Calculated properties

We ran B3LYP-D4/C-PCM on the first transition state in the aqueous oxidation of the Si-Ge bond of Si(OH)2F-GeH3 (a cluster model of SiGe) by peracetic acid (3 further explicit waters, etchant at 1 mol/L, multistep oxidation; at this point: Si-O forms and H transfer) and found that its Si–Ge distance to the leaving group is 2.385 Å, its abs(ν_imag) is 195 cm⁻¹, its Si-O distance (forming bond) is 2.283 Å and its bond angle between the attacking and departing groups is 85 deg.
When the first intermediate in the aqueous cleavage of the Si-Ge bond of Si(OH)3-Ge(SiH3)3 (a cluster model of SiGe) by OH⁻ (3 further explicit waters, etchant at 1 mol/L, associative path; at this point: adduct) is calculated with B3LYP-D4/C-PCM, the Si–Ge distance to the leaving group is 2.587 Å.